Calculated properties

| formula | symmetry | system | functional | remark | result |
|---|---|---|---|---|---|
| Te_S in free-standing monolayer 1T-SnS2 | - | - | rev-vdW-DF2 | such values missed their lab check | (2+/0) thermodynamic transition level above the valence band edge -0.12 eV; (2+/0) thermodynamic transition level below the conduction band edge 1.60 eV; charge-state transition energy E(+2/0) on the absolute vacuum scale -7.06 eV |
| wurtzite BeO | P63mc | Ge on Be's site | r2SCAN with HSE06 band edges | a charge may not be stable; the host's gap may be too narrow | (+/0) thermodynamic transition level above the valence band edge 5.03 eV; (+/0) thermodynamic transition level below the conduction band edge 4.54 eV |
| Al3N4Y | Cm | substitutional magnesium on the yttrium site, alloy with ordered site occupancies | r2SCAN with HSE06 band edges | the host's gap may be too narrow; this method missed its lab check | (+/0) thermodynamic transition level above the valence band edge 0.58 eV; (+/0) thermodynamic transition level below the conduction band edge 3.13 eV; (0/−) thermodynamic transition level above the valence band edge 1.19 eV; (0/−) thermodynamic transition level below the conduction band edge 2.52 eV |
| monoclinic HfO2 | P21/c | Mn on Hf's site | r2SCAN with HSE06 band edges | less sure for a partly filled d or f shell; the host's gap may be too narrow; this method missed its lab check | (+/0) thermodynamic transition level above the valence band edge 0.60 eV; (+/0) thermodynamic transition level below the conduction band edge 5.08 eV; (0/−) thermodynamic transition level above the valence band edge 2.32 eV; (0/−) thermodynamic transition level below the conduction band edge 3.36 eV; (−/2−) thermodynamic transition level above the valence band edge 3.00 eV; (−/2−) thermodynamic transition level below the conduction band edge 2.68 eV |
| free-standing 2H-WSe2 monolayer with an adsorbed Se atom | - | - | r2SCAN+rVV10 | such values missed their lab check | (0/−) thermodynamic transition level above the valence band edge 1.96 eV; (0/−) thermodynamic transition level below the conduction band edge -0.26 eV; charge-state transition energy E(0/-1) on the absolute vacuum scale -3.38 eV |
| 2H-MoS2 | P63/mmc | interstitial K | DD-RSH-CAM + a hydrogenic model with r2SCAN's band mass | a lower state may be missing; this method missed its lab check | (+/0) thermodynamic transition level above the valence band edge 1.38 eV; (+/0) thermodynamic transition level below the conduction band edge 0.09 eV |
| anatase (O2Ti) | - | defect pair of an oxygen vacancy defect and substitutional aluminum on the titanium site, lowest-energy structure taken separately for each charge | DFT-r2SCAN | one charge would lose its carrier to a band; not checked against measurements | (2+/+) thermodynamic transition level above the valence band edge -0.05 eV; pressure dependence of the (+2/+1) level above EV, d(ET − EV)/dP -11 meV/GPa; pressure coefficient of the depth of the (+2/+1) charge transition level below the conduction band edge 7 meV/GPa |
| zinc-blende BP | F-43m | substitutional molybdenum on the boron site | G0W0 from r2SCAN + r2SCAN relaxation energies | less sure for a partly filled d or f shell; not converged with the cell's size; not checked against measurements | (0/−) thermodynamic transition level above the valence band edge 1.61 eV |